* gamma''-NbNi3 (I4/mmm): r2SCAN meta-GGA unit cell dimension a 3.605 Å, c-axis length 7.418 Å, mass per unit volume 9.266 g cm⁻³, average distance from each atom to its closest neighbor 2.549 Å, shortest center-to-vertex distance in the Ni coordination polyhedron 2.549 Å, longest Ni bond length in the first coordination shell 2.586 Å; vs measured: a = 3.624, c = 7.406 Å (γ'' (body-centred tetragonal))
* ordered Mo$_{0.25}$W$_{0.75}$S$_2$ (Imm2), [100] axis strained uniaxially by -0.5%: rev-vdW-DF2 hole effective mass (harmonic mean over directions) 0.725 m_0, ΔE vs. the undeformed cell 0.358 meV atom⁻¹, σ (uniaxial, tension positive) -1.150 GPa
* mercury zinc telluride (HgZn$_2$Te$_3$) (Imm2): DFT-LDA (remark: doubtful: it includes the strain energy of another functional's geometry) enthalpy of formation -0.31 eV/atom
* sinoite (Si$_2$N$_2$O), sheared by +3.6% between the [100] and [001] axes: HSE06 hybrid DFT calculated band gap 6.60 eV